Relaxed structures from a DFT study of these cases:
- a 2-atom Ru cluster on Si(111), with one CH3 on each top Si atom
- a 3-atom Ru cluster on Si(111), with one CH3 on each top Si atom
- a 4-atom Ru cluster on Si(111), with one CH3 on each top Si atom
- a 5-atom Ru cluster on Si(111), with one CH3 on each top Si atom
- a 6-atom Ru cluster on Si(111), with one CH3 on each top Si atom

They can include metastable forms and reference structures, such as a clean host or a free molecule. Learned potentials proposed many of the starting structures, and made any amorphous part.

A slab (C9H36Ru5Si54), relaxed in r2SCAN+rVV10 with the first 27 atoms held:
104
Lattice="11.531 0 0 -5.7655 9.9861 0 0 0 29.4" pbc="T T F"
H 1.919 1.111 2
H 5.762 1.111 2
H 9.606 1.111 2
H -0.003 4.44 2
H 3.841 4.44 2
H 7.684 4.44 2
H -1.925 7.769 2
H 1.919 7.769 2
H 5.762 7.769 2
Si 1.919 1.111 3.496
Si 5.762 1.111 3.496
Si 9.606 1.111 3.496
Si -0.003 4.44 3.496
Si 3.841 4.44 3.496
Si 7.684 4.44 3.496
Si -1.925 7.769 3.496
Si 1.919 7.769 3.496
Si 5.762 7.769 3.496
Si 3.841 0.002 4.28
Si 7.684 0.002 4.28
Si 11.528 0.002 4.28
Si 1.919 3.33 4.28
Si 5.762 3.33 4.28
Si 9.606 3.33 4.28
Si -0.003 6.659 4.28
Si 3.841 6.659 4.28
Si 7.684 6.659 4.28
Si 3.784 0.031 6.608
Si 7.783 0.083 6.601
Si 11.413 0.057 6.596
Si 1.892 3.332 6.64
Si -1.83 3.401 6.58
Si -3.824 6.691 6.648
Si 0.135 6.901 6.611
Si 5.745 3.322 6.655
Si 3.858 6.674 6.65
Si 0.073 9.106 7.349
Si 1.927 5.533 7.444
Si -1.654 5.583 7.351
Si -4.066 8.922 7.399
Si 0.021 2.195 7.479
Si 3.809 2.217 7.467
Si 3.823 8.868 7.494
Si 7.63 2.158 7.597
Ru 7.801 4.505 7.682
Si 5.637 5.527 7.693
Ru -2.011 7.892 7.962
Ru 9.546 2.712 9.052
Ru -0.302 6.166 9.287
Si -2.315 4.941 9.627
Ru 7.429 6.467 9.575
Si -0.094 8.739 9.633
Si -4.075 8.794 9.701
Si 0.118 1.97 9.826
Si 3.764 2.011 9.821
Si 1.893 5.38 9.789
Si 3.7 8.825 9.854
Si 7.426 2.256 10.03
Si 5.229 5.51 10.005
Si -2.031 7.391 10.429
Si 1.803 7.586 10.547
Si 5.643 0.868 10.644
Si -0.135 4.144 10.564
Si 1.922 0.852 10.702
Si 9.434 1.001 10.712
Si 3.555 4.129 10.788
Si 5.543 7.685 10.785
Si 7.134 4.429 10.957
C -1.976 7.624 12.312
C 1.732 7.622 12.448
C 5.603 0.886 12.546
C -0.303 4.254 12.454
C 1.872 0.903 12.596
C 9.542 1.063 12.612
H -2.541 8.511 12.603
C 3.504 4.199 12.677
H -0.961 7.709 12.7
C 5.581 7.779 12.685
C 7.292 4.448 12.849
H -0.932 5.091 12.756
H -2.462 6.762 12.778
H 1.118 6.807 12.835
H 1.327 8.563 12.82
H 4.993 0.074 12.944
H 6.613 0.787 12.949
H 1.403 1.834 12.922
H 5.191 1.831 12.907
H -0.707 3.337 12.882
H 0.687 4.416 12.888
H 2.742 7.511 12.85
H 1.28 0.074 12.986
H 8.979 0.223 13.025
H 2.87 0.852 13.033
H 10.563 1.003 12.993
H 9.088 1.982 12.987
H 3.164 5.183 13.003
H 6.612 7.735 13.043
H 5.128 8.701 13.05
H 2.837 3.445 13.096
H 4.503 4.035 13.084
H 8.346 4.389 13.134
H 5.039 6.94 13.126
H 6.786 3.586 13.291
H 6.876 5.358 13.281

A slab (C9H36Ru5Si54), relaxed in r2SCAN+rVV10 with the first 27 atoms held:
104
Lattice="11.531 0 0 -5.7655 9.9861 0 0 0 29.4" pbc="T T F"
H 1.919 1.111 2
H 5.762 1.111 2
H 9.606 1.111 2
H -0.003 4.44 2
H 3.841 4.44 2
H 7.684 4.44 2
H -1.925 7.769 2
H 1.919 7.769 2
H 5.762 7.769 2
Si 1.919 1.111 3.496
Si 5.762 1.111 3.496
Si 9.606 1.111 3.496
Si -0.003 4.44 3.496
Si 3.841 4.44 3.496
Si 7.684 4.44 3.496
Si -1.925 7.769 3.496
Si 1.919 7.769 3.496
Si 5.762 7.769 3.496
Si 3.841 0.002 4.28
Si 7.684 0.002 4.28
Si 11.528 0.002 4.28
Si 1.919 3.33 4.28
Si 5.762 3.33 4.28
Si 9.606 3.33 4.28
Si -0.003 6.659 4.28
Si 3.841 6.659 4.28
Si 7.684 6.659 4.28
Si 7.482 6.454 6.534
Si 3.893 0.002 6.609
Si 5.79 3.205 6.598
Si 9.59 3.288 6.578
Si 1.86 3.356 6.646
Si 2.045 9.873 6.618
Si 3.88 6.636 6.691
Si 0.031 6.721 6.655
Si 5.725 9.914 6.68
Si 7.732 2.099 7.265
Si -0.032 2.17 7.448
Si 3.772 2.224 7.379
Si 0.082 8.955 7.381
Si 1.909 5.583 7.492
Si -2.009 6.21 7.638
Si -3.363 8.569 7.71
Si 3.847 8.894 7.739
Si 5.539 5.301 7.763
Ru 7.958 4.445 7.947
Ru 6.006 7.749 7.891
Ru -3.364 6.919 9.579
Si 3.612 2.4 9.7
Si -0.148 9.278 9.684
Ru -2.514 9.812 9.722
Si -0.146 2.225 9.808
Si 7.728 2.896 9.809
Ru 5.594 4.018 9.812
Si -2.151 4.925 9.829
Si 1.744 5.714 9.844
Si -4.744 8.924 9.89
Si 5.752 6.431 9.973
Si 3.284 9.192 10.029
Si 5.646 1.502 10.53
Si -0.064 4.407 10.603
Si 9.309 1.427 10.7
Si 1.446 7.925 10.709
Si 1.721 1.244 10.753
Si 3.581 4.576 10.817
Si 7.397 5.019 11.097
Si -2.217 8.106 11.122
Si 5.021 8.227 11.248
C 5.634 1.424 12.43
C -0.157 4.494 12.498
C 1.687 1.29 12.644
C 9.34 1.504 12.605
C 1.438 7.894 12.608
C 3.443 4.58 12.713
H 5.204 0.492 12.796
H 6.649 1.512 12.819
H 5.054 2.257 12.83
H -0.53 5.473 12.8
H -0.836 3.74 12.893
H 1.113 0.427 12.993
H 8.705 0.722 13.025
H 2.699 1.199 13.044
H 10.35 1.36 12.994
H 1.22 2.189 13.046
H 8.969 2.468 12.96
H 0.821 4.357 12.958
C 7.436 5.083 12.986
H 0.704 7.201 13.016
H 2.421 7.6 12.978
C -1.999 7.994 12.981
H 1.221 8.892 12.996
H 3.045 3.636 13.091
H 4.443 4.708 13.132
H 2.803 5.385 13.078
C 5.041 8.199 13.148
H -1.754 6.99 13.326
H 6.996 4.167 13.388
H 8.453 5.173 13.371
H 6.851 5.929 13.357
H -2.98 8.254 13.396
H -1.268 8.695 13.381
H 4.556 7.293 13.52
H 6.075 8.182 13.5
H 4.543 9.06 13.594

A slab (C9H36Ru5Si54, net moment 0.5 μB), relaxed in r2SCAN+rVV10 with the first 27 atoms held:
104
Lattice="11.531 0 0 -5.7655 9.9861 0 0 0 29.4" pbc="T T F"
H 1.919 1.111 2
H 5.762 1.111 2
H 9.606 1.111 2
H -0.003 4.44 2
H 3.841 4.44 2
H 7.684 4.44 2
H -1.925 7.769 2
H 1.919 7.769 2
H 5.762 7.769 2
Si 1.919 1.111 3.496
Si 5.762 1.111 3.496
Si 9.606 1.111 3.496
Si -0.003 4.44 3.496
Si 3.841 4.44 3.496
Si 7.684 4.44 3.496
Si -1.925 7.769 3.496
Si 1.919 7.769 3.496
Si 5.762 7.769 3.496
Si 3.841 0.002 4.28
Si 7.684 0.002 4.28
Si 11.528 0.002 4.28
Si 1.919 3.33 4.28
Si 5.762 3.33 4.28
Si 9.606 3.33 4.28
Si -0.003 6.659 4.28
Si 3.841 6.659 4.28
Si 7.684 6.659 4.28
Si 7.847 0.036 6.573
Si 11.477 0.043 6.586
Si 3.747 0.076 6.595
Si 1.919 3.32 6.631
Si 5.811 3.295 6.643
Si 9.598 3.333 6.584
Si 3.842 6.636 6.637
Si 7.573 6.791 6.628
Si 0.021 6.642 6.737
Si 0.038 9.122 7.182
Si 0.058 2.143 7.449
Si 7.745 2.202 7.439
Si -3.946 8.988 7.392
Si 3.867 2.254 7.467
Si -2.186 5.511 7.472
Si 5.738 5.484 7.491
Si 3.984 8.826 7.459
Ru -0.127 4.432 7.832
Si 2.063 5.457 7.822
Ru 1.861 7.866 7.888
Ru -1.774 7.87 7.983
Ru 7.913 6.173 9.313
Si 0.21 8.748 9.574
Ru 0.201 6.446 9.659
Si -3.791 8.727 9.678
Si 3.958 1.974 9.803
Si 7.776 2.049 9.776
Si 0.148 2.163 9.845
Si -1.628 4.892 9.753
Si 5.747 5.361 9.845
Si 3.926 8.755 9.83
Si 2.371 5.338 10.11
Si 5.893 0.866 10.54
Si -1.875 7.345 10.466
Si 2.03 0.9 10.588
Si 9.73 1.01 10.568
Si 5.836 7.566 10.592
Si 7.855 4.194 10.672
Si 2.116 7.561 10.8
Si 4.138 4.048 10.866
Si 0.37 4.289 10.929
C -1.922 7.68 12.331
C 5.915 0.875 12.443
C 2.039 0.927 12.49
C 9.719 1.021 12.475
C 5.902 7.589 12.493
C 7.848 4.254 12.569
H -1.306 8.548 12.576
C 2.086 7.723 12.703
H -2.926 7.837 12.723
H 6.517 0.052 12.828
H 6.351 1.809 12.804
C 4.17 4.09 12.759
C 0.233 4.246 12.821
H -1.472 6.815 12.83
H 2.672 0.135 12.891
H 10.342 0.213 12.866
H 1.032 0.793 12.889
H 4.909 0.787 12.857
H 8.711 0.886 12.869
H 2.419 1.882 12.856
H 10.111 1.964 12.858
H 8.368 5.15 12.913
H 6.532 6.782 12.87
H 4.895 7.452 12.894
H 6.291 8.533 12.878
H 8.347 3.38 12.991
H 6.833 4.287 12.967
H 3.152 3.976 13.139
H -0.814 4.285 13.128
H 4.548 5.055 13.101
H 1.055 7.745 13.061
H 2.599 8.618 13.057
H 0.676 3.342 13.241
H 4.784 3.301 13.193
H 0.741 5.115 13.244
H 2.577 6.855 13.151

A slab (C9H36Ru5Si54, net moment 0.4 μB), relaxed in r2SCAN+rVV10 with the first 27 atoms held:
104
Lattice="11.531 0 0 -5.7655 9.9861 0 0 0 29.4" pbc="T T F"
H 1.919 1.111 2
H 5.762 1.111 2
H 9.606 1.111 2
H -0.003 4.44 2
H 3.841 4.44 2
H 7.684 4.44 2
H -1.925 7.769 2
H 1.919 7.769 2
H 5.762 7.769 2
Si 1.919 1.111 3.496
Si 5.762 1.111 3.496
Si 9.606 1.111 3.496
Si -0.003 4.44 3.496
Si 3.841 4.44 3.496
Si 7.684 4.44 3.496
Si -1.925 7.769 3.496
Si 1.919 7.769 3.496
Si 5.762 7.769 3.496
Si 3.841 0.002 4.28
Si 7.684 0.002 4.28
Si 11.528 0.002 4.28
Si 1.919 3.33 4.28
Si 5.762 3.33 4.28
Si 9.606 3.33 4.28
Si -0.003 6.659 4.28
Si 3.841 6.659 4.28
Si 7.684 6.659 4.28
Si 7.473 0.005 6.579
Si 11.452 0.073 6.606
Si 5.739 3.308 6.615
Si 9.605 3.277 6.633
Si 3.731 6.815 6.57
Si -1.927 9.978 6.63
Si 1.979 3.323 6.654
Si 7.512 6.536 6.658
Si -0.018 6.599 6.652
Si 3.685 9.074 7.302
Si 7.773 2.104 7.489
Si 3.881 2.189 7.472
Si 0.039 2.281 7.497
Si 1.953 5.544 7.467
Si -0.07 8.786 7.476
Si 5.371 5.422 7.585
Si -1.841 5.497 7.643
Si -3.785 9.037 7.605
Ru 5.763 7.813 7.666
Ru 7.496 4.44 7.85
Ru -3.444 6.967 9.024
Ru 0.353 0.047 9.36
Ru 4.255 6.409 9.492
Si 3.969 8.874 9.567
Si 4.032 2.191 9.827
Si 6.368 5.32 9.804
Si 2.076 5.426 9.835
Si 0.207 8.723 9.816
Si 7.888 1.974 9.862
Si 0.106 2.412 9.865
Si -1.851 5.333 9.984
Si -3.322 9.13 9.958
Si 6.102 7.764 10.331
Si 5.906 0.947 10.593
Si 2.205 7.699 10.613
Si 9.912 1.045 10.668
Si 4.025 4.357 10.695
Si -1.673 7.643 10.697
Si 2.052 1.313 10.754
Si 0.185 4.54 10.79
Si 7.941 4.053 10.948
C 6.109 7.734 12.238
C 5.895 0.965 12.498
C 2.142 7.7 12.512
C 9.865 0.898 12.557
C 4.115 4.346 12.591
H 6.014 6.71 12.609
C -1.763 7.602 12.599
H -4.506 8.165 12.648
H 5.264 8.309 12.625
C 2.075 1.23 12.65
C 0.265 4.427 12.68
H 9.287 0.028 12.87
H 5.253 0.175 12.891
H 6.902 0.811 12.892
H 5.529 1.922 12.876
C 7.993 4.037 12.851
H 5.158 4.316 12.917
H -2.397 6.782 12.941
H 1.56 6.848 12.871
H 3.146 7.615 12.93
H 1.679 8.609 12.899
H 1.496 0.373 12.996
H 10.874 0.797 12.957
H 3.1 1.11 13.005
H 9.407 1.782 13.001
H -0.258 3.531 13.022
H 3.601 3.488 13.026
H 1.299 4.372 13.023
H 3.672 5.26 12.993
H -0.763 7.456 13.012
H -2.161 8.533 13.005
H 1.658 2.127 13.109
H -0.209 5.294 13.141
H 9.015 3.916 13.214
H 7.621 4.995 13.223
H 7.376 3.243 13.276

A slab (C9H36Ru5Si54), relaxed in r2SCAN+rVV10 with the first 27 atoms held:
104
Lattice="11.531 0 0 -5.7655 9.9861 0 0 0 29.4" pbc="T T F"
H 1.919 1.111 2
H 5.762 1.111 2
H 9.606 1.111 2
H -0.003 4.44 2
H 3.841 4.44 2
H 7.684 4.44 2
H -1.925 7.769 2
H 1.919 7.769 2
H 5.762 7.769 2
Si 1.919 1.111 3.496
Si 5.762 1.111 3.496
Si 9.606 1.111 3.496
Si -0.003 4.44 3.496
Si 3.841 4.44 3.496
Si 7.684 4.44 3.496
Si -1.925 7.769 3.496
Si 1.919 7.769 3.496
Si 5.762 7.769 3.496
Si 3.841 0.002 4.28
Si 7.684 0.002 4.28
Si 11.528 0.002 4.28
Si 1.919 3.33 4.28
Si 5.762 3.33 4.28
Si 9.606 3.33 4.28
Si -0.003 6.659 4.28
Si 3.841 6.659 4.28
Si 7.684 6.659 4.28
Si 7.668 0.005 6.632
Si 9.495 3.145 6.585
Si 5.684 3.335 6.625
Si 1.854 3.366 6.634
Si 7.753 6.529 6.553
Si -0.021 6.562 6.606
Si 3.835 6.715 6.641
Si 5.763 9.914 6.641
Si -2.187 9.859 6.672
Si -1.875 5.325 7.303
Si 5.754 5.57 7.378
Si 7.557 2.216 7.472
Si -0.066 2.34 7.486
Si 1.962 5.574 7.489
Si 3.83 8.928 7.489
Si 0.131 8.868 7.592
Si 3.809 2.367 7.654
Ru -1.92 7.739 7.736
Si -4.206 8.538 7.814
Ru 1.814 0.939 7.856
Ru 4.35 0.304 8.994
Ru 0.25 7.046 9.364
Si -1.864 5.858 9.572
Si 5.863 5.846 9.695
Si 7.699 2.566 9.804
Ru -3.789 7.373 9.849
Si -0.093 2.595 9.857
Si 2.123 5.624 9.853
Si 3.939 9.11 9.856
Si 0.515 9.347 9.917
Si -3.598 9.703 9.914
Si 3.752 2.598 9.976
Si -1.626 8.216 10.487
Si 9.565 1.379 10.597
Si 0.083 4.821 10.643
Si 7.797 4.835 10.612
Si 5.78 1.56 10.682
Si 4.1 4.808 10.755
Si 2.131 7.908 10.768
Si 5.784 8.052 10.844
Si 1.782 1.73 10.974
C -1.581 8.273 12.396
C 9.554 1.363 12.501
C 7.714 4.69 12.506
C -0.109 4.848 12.529
C 5.719 1.434 12.579
C 4.001 4.818 12.647
C 2.067 7.903 12.663
C 5.638 8.055 12.734
H 6.674 4.606 12.827
H -1.161 4.875 12.814
H -1.58 7.251 12.783
H -2.489 8.758 12.763
H -0.718 8.797 12.805
H 10.209 0.58 12.887
H 8.548 1.182 12.883
H 4.699 1.265 12.927
C 1.737 1.766 12.877
H 9.9 2.319 12.898
H 8.253 3.818 12.88
H 2.951 4.783 12.947
H 6.346 0.622 12.951
H 6.083 2.365 13.018
H 0.335 3.959 12.976
H 8.13 5.587 12.969
H 0.379 5.726 12.952
H 1.037 7.793 13.002
H 4.496 3.938 13.062
H 4.453 5.708 13.084
H 2.651 7.088 13.089
H 6.167 7.194 13.147
H 4.626 8.089 13.133
H 2.456 8.844 13.055
H 6.172 8.946 13.081
H 2.404 0.988 13.257
H 0.735 1.568 13.26
H 2.08 2.72 13.277

A slab (C9H36Ru5Si54), relaxed in PBEsol with the first 27 atoms held:
104
Lattice="11.531 0 0 -5.7655 9.9861 0 0 0 29.4" pbc="T T F"
H 1.919 1.111 2
H 5.762 1.111 2
H 9.606 1.111 2
H -0.003 4.44 2
H 3.841 4.44 2
H 7.684 4.44 2
H -1.925 7.769 2
H 1.919 7.769 2
H 5.762 7.769 2
Si 1.919 1.111 3.496
Si 5.762 1.111 3.496
Si 9.606 1.111 3.496
Si -0.003 4.44 3.496
Si 3.841 4.44 3.496
Si 7.684 4.44 3.496
Si -1.925 7.769 3.496
Si 1.919 7.769 3.496
Si 5.762 7.769 3.496
Si 3.841 0.002 4.28
Si 7.684 0.002 4.28
Si 11.528 0.002 4.28
Si 1.919 3.33 4.28
Si 5.762 3.33 4.28
Si 9.606 3.33 4.28
Si -0.003 6.659 4.28
Si 3.841 6.659 4.28
Si 7.684 6.659 4.28
Si 7.871 0.031 6.572
Si 3.732 0.086 6.594
Si 11.461 0.052 6.575
Si 1.907 3.328 6.625
Si 5.81 3.292 6.638
Si 9.601 3.335 6.58
Si 3.832 6.632 6.632
Si 7.555 6.806 6.628
Si 0.023 6.649 6.736
Si 0.037 9.134 7.139
Si 0.052 2.14 7.449
Si 7.744 2.204 7.433
Si -2.189 5.525 7.449
Si -3.962 9.005 7.385
Si 3.858 2.265 7.459
Si 5.732 5.48 7.484
Si 3.998 8.815 7.465
Ru -0.124 4.43 7.822
Si 2.065 5.457 7.821
Ru 1.868 7.87 7.888
Ru -1.782 7.884 7.98
Ru 7.89 6.181 9.284
Si 0.195 8.755 9.538
Ru 0.193 6.445 9.634
Si -1.64 4.865 9.729
Si -3.809 8.723 9.662
Si 3.942 1.965 9.79
Si 7.762 2.057 9.766
Si 0.132 2.191 9.837
Si 5.721 5.359 9.833
Si 3.909 8.763 9.826
Si 2.383 5.347 10.108
Si -1.883 7.329 10.44
Si 5.882 0.865 10.522
Si 2.007 0.903 10.573
Si 9.718 1.024 10.556
Si 5.821 7.561 10.578
Si 7.825 4.208 10.656
Si 2.092 7.57 10.78
Si 4.132 4.027 10.867
Si 0.372 4.316 10.925
C -1.956 7.693 12.297
C 5.901 0.866 12.424
C 2.016 0.926 12.476
C 9.706 1.039 12.463
C 5.886 7.583 12.48
H -1.349 8.582 12.535
C 7.829 4.27 12.553
H -2.977 7.839 12.679
C 2.057 7.75 12.683
H 6.535 0.054 12.81
H 4.888 0.746 12.84
H 6.312 1.821 12.788
H 2.365 1.903 12.845
H 10.069 2.006 12.845
C 4.173 4.071 12.76
C 0.228 4.271 12.817
H -1.492 6.833 12.813
H 2.686 0.149 12.876
H 10.362 0.246 12.858
H 1.005 0.753 12.876
H 8.692 0.871 12.859
H 8.325 5.192 12.897
H 6.546 6.788 12.86
H 4.872 7.413 12.878
H 6.246 8.548 12.868
H 8.364 3.404 12.973
H 6.803 4.269 12.957
H 1.014 7.742 13.038
H 2.545 8.675 13.028
H 3.152 3.921 13.147
H -0.832 4.275 13.121
H 4.524 5.057 13.102
H 2.582 6.896 13.144
H 4.822 3.295 13.189
H 0.704 3.372 13.242
H 0.71 5.166 13.243

A slab (C9H36Ru5Si54), relaxed in rev-vdW-DF2 with the first 27 atoms held:
104
Lattice="11.531 0 0 -5.7655 9.9861 0 0 0 29.4" pbc="T T F"
H 1.919 1.111 2
H 5.762 1.111 2
H 9.606 1.111 2
H -0.003 4.44 2
H 3.841 4.44 2
H 7.684 4.44 2
H -1.925 7.769 2
H 1.919 7.769 2
H 5.762 7.769 2
Si 1.919 1.111 3.496
Si 5.762 1.111 3.496
Si 9.606 1.111 3.496
Si -0.003 4.44 3.496
Si 3.841 4.44 3.496
Si 7.684 4.44 3.496
Si -1.925 7.769 3.496
Si 1.919 7.769 3.496
Si 5.762 7.769 3.496
Si 3.841 0.002 4.28
Si 7.684 0.002 4.28
Si 11.528 0.002 4.28
Si 1.919 3.33 4.28
Si 5.762 3.33 4.28
Si 9.606 3.33 4.28
Si -0.003 6.659 4.28
Si 3.841 6.659 4.28
Si 7.684 6.659 4.28
Si 7.869 0.031 6.581
Si 11.47 0.049 6.598
Si 3.724 0.076 6.604
Si 1.914 3.317 6.639
Si 9.602 3.329 6.592
Si 3.84 6.631 6.642
Si 7.554 6.797 6.631
Si 5.814 3.287 6.655
Si 0.022 6.652 6.726
Si 0.037 9.16 7.193
Si -3.962 8.987 7.432
Si 0.06 2.137 7.499
Si 7.751 2.198 7.467
Si 3.865 2.253 7.489
Si -2.213 5.505 7.492
Si 5.735 5.478 7.511
Si 3.999 8.814 7.506
Ru -0.116 4.446 7.84
Si 2.089 5.44 7.861
Ru 1.863 7.85 7.901
Ru -1.767 7.861 7.998
Ru 7.92 6.173 9.367
Si 0.219 8.756 9.591
Ru 0.208 6.445 9.701
Si -3.8 8.718 9.726
Si 3.961 1.959 9.835
Si 7.784 2.047 9.815
Si -1.608 4.851 9.784
Si 0.155 2.166 9.901
Si 5.742 5.361 9.877
Si 3.919 8.751 9.887
Si 2.401 5.332 10.159
Si -1.864 7.337 10.525
Si 2.035 0.892 10.642
Si 5.902 0.861 10.58
Si 9.736 1.009 10.624
Si 7.864 4.192 10.725
Si 5.83 7.559 10.653
Si 4.157 4.024 10.915
Si 2.116 7.552 10.87
Si 0.398 4.294 10.999
C -1.914 7.668 12.402
C 5.924 0.861 12.492
C 9.723 1.019 12.542
C 2.054 0.913 12.554
C 7.866 4.25 12.632
C 5.896 7.567 12.565
H -1.294 8.54 12.656
C 4.189 4.074 12.819
C 2.088 7.699 12.785
H -2.928 7.824 12.796
H 6.542 0.038 12.874
H 10.369 0.219 12.933
H 4.913 0.756 12.91
H 8.711 0.862 12.94
H 6.352 1.804 12.861
H 2.411 1.884 12.926
H 10.098 1.977 12.928
C 0.251 4.253 12.9
H -1.464 6.793 12.899
H 6.553 6.768 12.937
H 2.714 0.132 12.952
H 1.044 0.748 12.957
H 6.846 4.277 13.037
H 8.386 5.156 12.976
H 4.887 7.4 12.969
H 6.264 8.525 12.958
H 8.376 3.373 13.054
H 1.049 7.706 13.146
H 2.594 8.605 13.145
H 3.167 3.937 13.201
H -0.806 4.284 13.203
H 4.548 5.056 13.159
H 2.595 6.828 13.231
H 0.701 3.345 13.325
H 4.826 3.295 13.257
H 0.754 5.132 13.329

A slab (C9H36Ru6Si54), relaxed in r2SCAN+rVV10 with the first 27 atoms held:
105
Lattice="11.531 0 0 -5.7655 9.9861 0 0 0 29.4" pbc="T T F"
H 1.919 1.111 2
H 5.762 1.111 2
H 9.606 1.111 2
H -0.003 4.44 2
H 3.841 4.44 2
H 7.684 4.44 2
H -1.925 7.769 2
H 1.919 7.769 2
H 5.762 7.769 2
Si 1.919 1.111 3.496
Si 5.762 1.111 3.496
Si 9.606 1.111 3.496
Si -0.003 4.44 3.496
Si 3.841 4.44 3.496
Si 7.684 4.44 3.496
Si -1.925 7.769 3.496
Si 1.919 7.769 3.496
Si 5.762 7.769 3.496
Si 3.841 0.002 4.28
Si 7.684 0.002 4.28
Si 11.528 0.002 4.28
Si 1.919 3.33 4.28
Si 5.762 3.33 4.28
Si 9.606 3.33 4.28
Si -0.003 6.659 4.28
Si 3.841 6.659 4.28
Si 7.684 6.659 4.28
Si 3.776 0.048 6.626
Si 7.736 0.017 6.585
Si -1.89 3.338 6.602
Si 1.878 3.354 6.625
Si 5.793 3.541 6.64
Si -3.77 6.664 6.635
Si 0.058 6.798 6.628
Si 5.618 9.984 6.589
Si 3.828 6.65 6.653
Si 0.042 9.034 7.36
Si 0.035 2.164 7.453
Si 3.7 2.208 7.531
Si -1.713 5.534 7.497
Si 1.9 5.535 7.471
Si 3.769 8.835 7.486
Si -4.051 9.072 7.517
Si 5.81 5.873 7.632
Si 7.897 2.025 7.713
Ru 7.768 4.382 7.809
Ru -2.092 7.896 7.948
Ru 5.776 2.488 8.76
Ru 9.687 2.678 9.181
Ru -0.398 6.224 9.375
Ru 7.235 6.435 9.623
Si -0.16 8.755 9.641
Si 0.284 1.995 9.794
Si 5.66 4.633 9.844
Si -2.331 4.899 9.844
Si 1.858 5.375 9.823
Si 3.569 8.741 9.839
Si -4.257 8.837 9.788
Si 3.632 2.096 9.911
Si 7.588 2.592 10.332
Si -2.186 7.414 10.431
Si 5.737 0.922 10.584
Si -0.077 4.145 10.613
Si 1.679 7.564 10.588
Si 9.277 0.95 10.724
Si 5.481 7.727 10.728
Si 1.966 0.792 10.854
Si 3.59 4.231 10.861
Si 7.45 4.732 11.428
C -2.047 7.719 12.302
C 5.629 1.074 12.478
C -0.19 4.181 12.511
C 1.602 7.662 12.484
C 9.61 0.968 12.592
C 5.379 7.672 12.623
H -1.137 8.261 12.56
C 1.865 0.884 12.739
H 5.381 2.106 12.741
H -2.907 8.271 12.684
H 10.652 0.771 12.846
C 3.48 4.347 12.753
H -0.972 4.868 12.84
H -2.014 6.753 12.812
H 1.262 8.646 12.81
H 4.856 0.423 12.888
H -0.41 3.195 12.919
H 0.751 4.526 12.941
H 0.912 6.915 12.881
H 2.589 7.49 12.917
H 6.579 0.83 12.955
H 1.462 1.849 13.048
H 9.33 1.942 12.999
H 5.004 6.704 12.964
H 4.723 8.448 13.018
H 1.203 0.102 13.117
H 8.994 0.212 13.086
H 3.092 5.317 13.067
H 6.372 7.806 13.057
H 2.844 0.758 13.2
H 2.831 3.57 13.155
H 4.47 4.219 13.193
C 7.424 4.887 13.311
H 7.294 5.914 13.645
H 6.625 4.278 13.738
H 8.371 4.513 13.708

A slab (C9H36Ru6Si54), relaxed in r2SCAN+rVV10 with the first 27 atoms held:
105
Lattice="11.531 0 0 -5.7655 9.9861 0 0 0 29.4" pbc="T T F"
H 1.919 1.111 2
H 5.762 1.111 2
H 9.606 1.111 2
H -0.003 4.44 2
H 3.841 4.44 2
H 7.684 4.44 2
H -1.925 7.769 2
H 1.919 7.769 2
H 5.762 7.769 2
Si 1.919 1.111 3.496
Si 5.762 1.111 3.496
Si 9.606 1.111 3.496
Si -0.003 4.44 3.496
Si 3.841 4.44 3.496
Si 7.684 4.44 3.496
Si -1.925 7.769 3.496
Si 1.919 7.769 3.496
Si 5.762 7.769 3.496
Si 3.841 0.002 4.28
Si 7.684 0.002 4.28
Si 11.528 0.002 4.28
Si 1.919 3.33 4.28
Si 5.762 3.33 4.28
Si 9.606 3.33 4.28
Si -0.003 6.659 4.28
Si 3.841 6.659 4.28
Si 7.684 6.659 4.28
Si -0.029 0.049 6.589
Si 3.8 0.068 6.612
Si 5.73 3.285 6.638
Si -1.871 3.396 6.599
Si 1.888 3.387 6.634
Si 3.894 6.63 6.639
Si 0.077 6.92 6.616
Si 2.083 9.959 6.588
Si 7.7 6.617 6.684
Si 0.035 2.215 7.449
Si 1.896 5.608 7.424
Si 3.929 8.825 7.445
Si -4.005 8.904 7.433
Si 0.064 9.191 7.385
Si 7.562 2.062 7.5
Si 3.774 2.252 7.491
Si -1.669 5.562 7.478
Si 5.661 5.494 7.678
Ru 7.8 4.358 7.818
Ru -1.943 7.904 7.945
Ru 9.58 2.625 9.136
Ru 7.34 0.368 9.289
Ru -0.413 6.232 9.465
Ru 7.437 6.499 9.587
Si -4.112 8.836 9.739
Si -0.38 8.81 9.71
Si 0.219 2.065 9.771
Si -2.385 4.855 9.756
Si 1.826 5.528 9.771
Si 3.725 8.83 9.78
Si 3.719 2.115 9.859
Si 7.356 2.684 9.876
Si 5.211 5.535 10.004
Si 1.681 7.77 10.487
Si -0.165 4.163 10.595
Si -2.161 7.357 10.615
Si 1.916 0.882 10.748
Si 5.548 0.943 10.713
Si 9.281 0.953 10.678
Si 3.451 4.26 10.783
Si 5.526 7.701 10.77
Si 7.073 4.607 11.128
C 1.672 7.796 12.389
C -0.32 4.166 12.489
C -2.091 7.621 12.49
C 1.846 0.945 12.639
C 5.577 1.035 12.61
C 9.31 1.065 12.563
C 3.422 4.329 12.675
C 5.527 7.841 12.665
H -1.039 4.919 12.815
H 1.116 6.932 12.76
H -1.067 7.729 12.848
H 2.691 7.742 12.776
H -2.66 8.504 12.784
H 1.205 8.698 12.786
H 10.339 1.071 12.931
H 8.827 1.984 12.904
H -0.62 3.199 12.891
H 0.645 4.433 12.927
H 1.207 0.148 13.021
H 8.798 0.213 13.014
H 6.6 1.073 12.987
H 1.424 1.898 12.961
H 5.055 1.93 12.954
C 7.165 4.554 13.018
H 3.074 5.308 13.01
H -2.544 6.755 12.982
H 6.547 7.782 13.05
H 5.091 8.788 12.986
H 5.083 0.168 13.053
H 2.835 0.838 13.085
H 2.772 3.565 13.102
H 4.429 4.176 13.065
H 4.948 7.033 13.117
H 8.207 4.507 13.345
H 6.665 3.657 13.39
H 6.699 5.426 13.477
